Simulation summary

## gaseous ReO3, name: rhenium trioxide
ωB97X-D3(BJ) results
harmonic vibrational wavenumber (mode 1 of 6, in increasing order): 175 cm^-1
harmonic vibrational wavenumber (mode 2 of 6, in increasing order): 328 cm^-1
harmonic vibrational wavenumber (mode 3 of 6, in increasing order): 330 cm^-1
harmonic vibrational wavenumber (mode 4 of 6, in increasing order): 1032 cm^-1
harmonic vibrational wavenumber (mode 5 of 6, in increasing order): 1033 cm^-1
harmonic vibrational wavenumber (mode 6 of 6, in increasing order): 1087 cm^-1

## wurtzite gallium mononitride, N–H defect pair (N_i–H_i), charge +1, C1 symmetry, local vibrational mode: the 2nd highest of 7, a bend or wag of H across its bond to N
PBEsol at r²SCAN's lattice results
vibrational frequency in the harmonic approximation: 1453 cm^-1

## (101) surface of α-cristobalite SiO2 with 4.9 NH2 groups per nm², band of the torsion of CH3 bonded to N (one mode per cell) at the reacting site after the step N-H* + Hf(NEtMe)4 → N-Hf(NEtMe)3* + HNEtMe, cell covering 1.6 square nanometres
DFT-PBEsol results
remark: such values missed their lab check in r2SCAN+rVV10; one of several forms of this termination; the product may have lower forms
vibrational frequency in the harmonic approximation: 284 cm^-1

## β-Si3N4(0001) with 6.0 NH2/nm² and 6.0 NH/nm², band of the antisymmetric C-H stretch of CH3 bonded to C (4 modes per cell) at the reacting site after the step N-H* + Hf(MeCp)2Me(OMe) → N-Hf(MeCp)2(OMe)* + CH4, cell covering 1.5 square nanometres
DFT-PBEsol results
remark: such values missed their lab check in r2SCAN+rVV10; the product may have lower forms
ω_harm (intensity-weighted mean): 3020 cm^-1

## H/Si(100)-(2×1) at 1 ML coverage (one H on each dimerized Si), gain peak (mostly the antisymmetric deformation of CH3 bonded to N; the higher in wavenumber of 2 such) in the infrared difference spectrum (after less before, reacting groups only, field normal to the surface, 20 cm-1 line width) of the step Si-H* + Hf(NEtMe)4 → Si-Hf(NEtMe)3* + HNEtMe, cell covering 1.2 square nanometres
r²SCAN+rVV10 results
remark: the product may have lower forms
vibrational frequency in the harmonic approximation: 1496 cm^-1

## 4H-carborundum, Ti–C defect pair (TiSi–CSi), 4H polytype, charge 0, C1 symmetry, local vibrational mode: the 5th highest of 5 found about its light atoms, mostly of atoms other than the defect's C, in a phonon gap
DFT-r2SCAN results
remark: its lab check passed, but had no case like this; the defect has a further local mode, which wasn't calculated
vibrational frequency in the harmonic approximation: 672 cm^-1
harmonic frequency with ¹³C substituted for ¹²C at the defect C atom: 669 cm^-1
harmonic vibrational frequency with carbon-13 substituted for carbon-12 at a neighboring site 1.70 Å from the defect's carbon atom: 658 cm^-1

## ferroelectric orthorhombic hafnium(IV) oxide, H–F defect pair (H_i–F_O), charge 0, at a 3-fold site of O, C1 symmetry, local vibrational mode: the 2nd highest of 3
HSE06 at r²SCAN's lattice results
vibrational frequency in the harmonic approximation: 1256 cm^-1

## clean (0001) face of α-phase Al2O3, band of the antisymmetric deformation of CH3 bonded to Si (mixed with the antisymmetric deformation of CH3 bonded to N; 6 modes per cell) at the reacting site after the step SiMe3(NMe2) → SiMe3* + NMe2*, cell covering 1.4 square nanometres
r²SCAN+rVV10 results
remark: such values missed their lab check in r2SCAN+rVV10; the product may have lower forms
ω_harm (intensity-weighted mean): 1448 cm^-1
harmonic frequency ω of the deuterated analog (D for H): 1044 cm^-1

## gaseous GaCl(OH)⁻, singlet, anion of: chloro(hydroxo)gallium
ωB97X-D3(BJ) results
harmonic vibrational wavenumber (mode 1 of 6, in increasing order): 174 cm^-1
harmonic vibrational wavenumber (mode 2 of 6, in increasing order): 219 cm^-1
harmonic vibrational wavenumber (mode 3 of 6, in increasing order): 449 cm^-1
harmonic vibrational wavenumber (mode 4 of 6, in increasing order): 546 cm^-1
harmonic vibrational wavenumber (mode 5 of 6, in increasing order): 772 cm^-1
harmonic vibrational wavenumber (mode 6 of 6, in increasing order): 3862 cm^-1

## wurtzite zinc monoxide (P63mc), H–S defect pair (H_i–S_O), charge +1, Cs symmetry, local vibrational mode: the highest of 4 found about its light atoms, mainly a stretch of O-H
DFT-r2SCAN results
remark: further local modes may be missing
vibrational frequency in the harmonic approximation: 3477 cm^-1
wavenumber ν̃ in the harmonic approximation for ²H on the defect's H site: 2530 cm^-1
¹⁸O-labelled mode wavenumber in the harmonic approximation (label replacing one ¹⁶O at 0.98 Å from the H of the defect): 3466 cm^-1

## diamond-cubic Ge (Fd-3m), interstitial F, at the measured lattice, charge +1, C2 symmetry, local vibrational mode: the only one, an asymmetric Ge-F-Ge stretch
RPBE results
vibrational wavenumber in the harmonic approximation using a cell with 64 sites and a single k point: 456 cm^-1

## bixbyite diindium trioxide, H–C defect pair (H_i–C_O), charge -1, C1 symmetry, local vibrational mode: the 2nd highest of 4, a bend or wag of H across its bond to C
HSE06 at r²SCAN's lattice results
vibrational frequency in the harmonic approximation: 909 cm^-1

## NH2/NH3-terminated AlN(0001) (3:1 ratio, all surface Al atoms capped), band of the rock of NH2 bonded to Al (mixed with the torsion of NH2 bonded to Al; the 2nd highest in wavenumber of 3 such; 2 modes per cell), cell covering 1.0 square nanometres
r²SCAN+rVV10 results
remark: the slab has an unscreened polarization field
ω_harm (intensity-weighted mean): 758 cm^-1

## indium gallium zinc oxide (P2/m), vacancy–N defect pair (VIn–NO), Ga and Zn ordered in rows, charge +4, C1 symmetry, local vibrational mode: the 2nd highest of 5
PBEsol at r²SCAN's lattice results
remark: its lab check passed, but had no case like this; the structure may be metastable in r2SCAN
vibrational frequency in the harmonic approximation: 1251 cm^-1

## (111)-oriented diamond with hydrogen termination (one H per topmost C), loss peak (mostly the C-H stretch of CH bonded to three C) in the infrared difference spectrum (after less before, reacting groups only, field normal to the surface, 20 cm-1 line width) of the step C-H* + MoO2Cl2 → C-MoO2Cl* + HCl, cell covering 0.9 square nanometres
r²SCAN+rVV10 results
remark: the product may have lower forms
vibrational frequency in the harmonic approximation: 2930 cm^-1

## uncovered (0001) face of ruthenium, band of the in-plane vibration of H bonded to three Ru (2 modes per cell) at the reacting site before the step Cl* + H* → HCl (earlier: HCl dissociates at a bond to H), cell covering 1.0 square nanometres
DFT-PBEsol results
remark: such values missed their lab check in r2SCAN+rVV10
ω_harm (intensity-weighted mean): 822 cm^-1

## gaseous PO2Cl, name: chlorodioxophosphorus
ωB97X-D3(BJ) results
harmonic vibrational wavenumber (mode 1 of 6, in increasing order): 309 cm^-1
harmonic vibrational wavenumber (mode 2 of 6, in increasing order): 405 cm^-1
harmonic vibrational wavenumber (mode 3 of 6, in increasing order): 407 cm^-1
harmonic vibrational wavenumber (mode 4 of 6, in increasing order): 610 cm^-1
harmonic vibrational wavenumber (mode 5 of 6, in increasing order): 1198 cm^-1
harmonic vibrational wavenumber (mode 6 of 6, in increasing order): 1505 cm^-1

## Si2N2O (Cmc21), N on O's site next to O on N's site, charge 0, C1 symmetry, local vibrational mode: the highest of 2, an asymmetric Si-N-Si stretch
HSE06 at r²SCAN's lattice results
remark: its lab check passed, but had no case like this
vibrational frequency in the harmonic approximation: 1375 cm^-1